- hexagonal ordered W₀.₈₇₅Mo₀.₁₂₅Se₂ (P6̄m2): r2SCAN+rVV10 vibrational free energy (50 K) 35 meV/atom, vibrational free energy (100 K) 32 meV/atom, vibrational free energy (200 K) 16 meV/atom, vibrational free energy (298 K) -10 meV/atom, vibrational free energy (600 K) -134 meV/atom, vibrational free energy (1000 K) -356 meV/atom
- monoclinic C₆H₈MnO₄ (C2/c): r2SCAN+rVV10 vibrational free energy (50 K) 202 meV/atom, vibrational free energy (100 K) 201 meV/atom, vibrational free energy (200 K) 195 meV/atom, vibrational free energy (298 K) 185 meV/atom, vibrational free energy (600 K) 136 meV/atom, vibrational free energy (1000 K) 33 meV/atom
- Ba6ZrS8 (Fm-3m): r2SCAN+rVV10 vibrational free energy (50 K) 27 meV/atom, vibrational free energy (100 K) 22 meV/atom, vibrational free energy (200 K) 1 meV/atom, vibrational free energy (298 K) -32 meV/atom, vibrational free energy (600 K) -177 meV/atom, vibrational free energy (1000 K) -427 meV/atom
- monoclinic Gd₂Hf₂O₇ (C2/m): DFT-r2SCAN vibrational free energy (50 K) 59 meV/atom, vibrational free energy (100 K) 57 meV/atom, vibrational free energy (200 K) 44 meV/atom, vibrational free energy (298 K) 24 meV/atom, vibrational free energy (600 K) -76 meV/atom, vibrational free energy (1000 K) -265 meV/atom
- cubic ordered Hf₀.₁₂₅Ti₀.₈₇₅N (Fm3̄m): DFT-r2SCAN vibrational free energy (50 K) 71 meV/atom, vibrational free energy (100 K) 70 meV/atom, vibrational free energy (200 K) 63 meV/atom, vibrational free energy (298 K) 50 meV/atom, vibrational free energy (600 K) -26 meV/atom, vibrational free energy (1000 K) -183 meV/atom
- tetragonal Na₃MoO₄Cl (P4/nmm): DFT-r2SCAN vibrational free energy (50 K) 55 meV/atom, vibrational free energy (100 K) 52 meV/atom, vibrational free energy (200 K) 38 meV/atom, vibrational free energy (298 K) 15 meV/atom, vibrational free energy (600 K) -94 meV/atom, vibrational free energy (1000 K) -294 meV/atom
- Sr3MgSi2O8 (C2/c): DFT-r2SCAN vibrational free energy (50 K) 73 meV/atom, vibrational free energy (100 K) 72 meV/atom, vibrational free energy (200 K) 62 meV/atom, vibrational free energy (298 K) 44 meV/atom, vibrational free energy (600 K) -43 meV/atom, vibrational free energy (1000 K) -213 meV/atom
- Ca4As2Se (Fd-3m): r2SCAN+rVV10 vibrational free energy (50 K) 28 meV/atom, vibrational free energy (100 K) 24 meV/atom, vibrational free energy (200 K) 3 meV/atom, vibrational free energy (298 K) -29 meV/atom, vibrational free energy (600 K) -170 meV/atom, vibrational free energy (1000 K) -416 meV/atom